Computed values

[DFT-r2SCAN] monoclinic Ba2Pb3SnS6 (C2) (remark: doubtful: the cell and its end members may not have kept one structure): mixing energy relative to Ba5SnS6 and Pb5SnS6 in the C2/m structure = -3.074 meV per atom